DFT results

crystal  symmetry  system  method  remark  result
MgYPt4Al2  R-3m  (11-20) facet, thickness t = 4.3 Å  HSE06 hybrid DFT  doubtful  DOS within ~0.2 eV of EF 0.256 states/eV per atom
PtCu2  P-3m1  (10-10) surface, 4.6 Å film  DFT (PBEsol)  -  surface energy σ 1.99 J m-2